At the Boltzmann equation in r2SCAN+rVV10 level, tetragonal CdBe4Te5 (I-4) (temperature: 300) shows an orientation-averaged phonon thermal conductivity at 300 K from r²SCAN Boltzmann transport calculations of 11.72 W/m-K, a lattice thermal conductivity along the least conductive direction at 300 K (BTE, r2SCAN) of 11.26 W/m-K, a κph anisotropy ratio (max/min, 300 K, r2SCAN-BTE) of 1.06, a r2SCAN BTE mode-averaged phonon linewidth normalized by frequency at 300 K of 0.57 % and an off-diagonal share of the lattice thermal conductivity at 300 K from r2SCAN Boltzmann transport of 0.70 %.
At the strained cells' levels (r2SCAN, without spin-orbit coupling) level, 1T-germanium(II) iodide shows a hole deformation potential Ξh of 3.6 eV.
According to r2SCAN meta-GGA, orthorhombic Pr2Ir3Si5 (Ibam) has an intraband plasma energy at the r2SCAN level of 2.47 eV, a 300 K resistivity of 8-nm-wide square nanowires calculated with the r²SCAN functional of 85.2 μΩ cm, a phonon-limited resistivity at 77 K from the Ziman formula (r2SCAN) of 13.85 μΩ cm, a Drude momentum relaxation time at T = 300 K calculated with r²SCAN of 8.8 fs, a phonon-limited (1/ρ)(dρ/dT) at T = 300 K from r2SCAN of 0.374 % per K and a resistivity anisotropy ρ_max/ρ_min (r2SCAN) of 1.92.
At the r2SCAN+rVV10 level, the (110) orthorhombic HgCd2Te3 surface (Cmc2_1) shows a γ_surf of 0.3 J m⁻².
At the r2SCAN with independent particles and HSE06's gap level, YSGG (yttrium scandium gallium garnet) shows a νd of 47.0.
According to r2SCAN meta-GGA, tetragonal Ba4Nb3O10 (I4/mmm) has a heat of formation of -3.1 eV/atom.
According to r2SCAN meta-GGA, BaAuZn (P63/mmc) has a compression modulus of 43 GPa.
At the r2SCAN meta-GGA level, tetragonal Sc2Mg2Rh (I4/mmm) shows a heat of formation of -0.4 eV/atom.
According to HSE06 hybrid DFT, triclinic Lu3CuO6 (P-1) has a total magnetic moment per atom of 0.0 Bohr magnetons per atom.
According to DFT (PBEsol), Zr3O (R-3c) has a heat of formation of -1.5 eV/atom.
At the r2SCAN meta-GGA level, monoclinic K2ThS3 (C2/m) shows a total magnetic moment per atom of 0.0 Bohr magnetons per atom.
At the r2SCAN+rVV10 level, zinc-blende beryllium telluride shows a D_calc of 5.03 g/cm³, an E_compound − E_competing phases of -460 meV per atom and a cohesive energy (E_coh) of 3.64 eV/atom. Experimentally, BeTe (F-43m) has a density of 5.09 g/cm³ (zincblende, calculated (X-ray) density) and a cohesive energy of 661 kJ/mol, or 3.43 eV per atom (heats of formation).
At the r2SCAN, from the optical spectrum level, ScAu2 (I4/mmm) shows a Drude plasma energy ħω_p of 4.61 eV.
At the HSE06 hybrid DFT level, trigonal CaIr2O6 (P-31m) shows a highest Γ-point phonon frequency without LO–TO splitting (HSE06) of 702 cm⁻¹, an integrated molar absorption coefficient of the strongest IR line at the HSE06 level of 4942 km/mol per formula unit, a ΣI_IR/V (all modes, HSE06) of 63.03 km/mol per Å³, a HSE06 intensity of the strongest IR band as a share of the total IR intensity of 67 % and a frequency ω of the mode with the highest IR intensity at the HSE06 level of 548 cm⁻¹.
According to Boltzmann equation in r2SCAN, monoclinic Mg2Si2AsP3 (C2) has an off-diagonal share of the lattice thermal conductivity at 300 K from r2SCAN Boltzmann transport of 0.53 %, a κph anisotropy ratio (max/min, 300 K, r2SCAN-BTE) of 1.21, a lattice thermal conductivity along the least conductive direction at 300 K (BTE, r2SCAN) of 18.42 W/m-K, a r2SCAN BTE mode-averaged phonon linewidth normalized by frequency at 300 K of 0.62 % and a directionally averaged lattice contribution to the thermal conductivity at 300 K (DFT, r2SCAN) of 19.91 W/m-K.
According to r2SCAN meta-GGA, cubic ZnSc2Se4 (Fd-3m) has a compression modulus of 69 GPa.
According to Boltzmann equation in r2SCAN, rhombohedral NiPtF6 (R-3) (remark: without scattering by spins) has a κph anisotropy ratio (max/min, 300 K, r2SCAN-BTE) of 1.46, a lattice thermal conductivity along the least conductive direction at 300 K (BTE, r2SCAN) of 10.59 W/m-K and a directionally averaged lattice contribution to the thermal conductivity at 300 K (DFT, r2SCAN) of 12.22 W/m-K.
According to Boltzmann equation in r2SCAN+rVV10, with Ba's mass set to 24.3, trigonal BaMg2Sb2 (P-3m1) (temperature: 300, mass of: Ba, mass: 24.3) has a share of κ_lat due to interband phonon tunnelling at 300 K (r2SCAN, Boltzmann equation, mass substitution on one element) of 1.42 %, a r2SCAN BTE 4ph share of heat-carrying phonon scattering at T = 300 K with mass substitution on one element of 5.8 %, a phonon MFP at 50% κL accumulation at 300 K from the r2SCAN BTE with the atomic mass of one element modified of 51.7 nm, a lattice thermal conductivity along the a axis at 300 K from the Boltzmann transport equation in r2SCAN with the atomic mass of one element changed of 7.00 W/m-K, a r2SCAN lattice thermal conductivity κ_lat in the b direction at 300 K from the Boltzmann transport equation with one element's mass altered of 7.00 W/m-K and a lattice thermal conductivity along the c axis at 300 K (BTE, r2SCAN, one element's mass modified) of 5.40 W/m-K.
According to phonons alone in r2SCAN, at 300 K, orthorhombic Hf2Ir5Si3 (Cmc2_1) has a r2SCAN electron mean free path at 300 K of 3.5 nm.
According to r2SCAN meta-GGA, rhombohedral PaCo12B6 (R-3m) has a shear modulus of elasticity of 132 GPa and a modulus of elasticity in tension of 334 GPa.
At the r2SCAN meta-GGA level, tetragonal ScZr2Ga2 (P4/mbm) shows a largest atomic magnetic moment of 0.24 Bohr magnetons, a magnetic polarization J of 0.12 T, a Fermi-level spin polarization magnitude of 48 % and a FM stabilisation energy against the most favourable competing order of 5 meV per magnetic atom.
At the r2SCAN meta-GGA level, tetragonal CuHg2AlS4 (I-4) shows a κ_lat along the a axis at 300 K from the phonon Boltzmann equation in r2SCAN of 0.85 W/m-K, a phonon thermal conductivity along b at 300 K from r²SCAN Boltzmann transport calculations of 0.85 W/m-K, a κL,c(300 K) from DFT (r2SCAN) + phonon BTE of 0.87 W/m-K, a Λ50 at 300 K (phonon BTE, r2SCAN) of 37.1 nm, an isotopically pure average lattice thermal conductivity at 300 K (r2SCAN, BTE) of 0.86 W/m-K and a four-phonon contribution to the total scattering rate of heat-carrying phonons at 300 K (BTE, r2SCAN) of 40.1 %.
At the r2SCAN meta-GGA level, the (201) orthorhombic MgTi3N4 surface (Cmmm) shows a WF of 2.8 eV.
According to r2SCAN+rVV10, orthorhombic Ba5Ga6O14 (Cmc2_1) has a static εr of 10.